Crystal  Case  Functional  Calculated energy of the lowest unoccupied state relative to the highest occupied state [eV]
BC$_{15}$  freestanding sheet, dopants far apart  PBEsol  0.000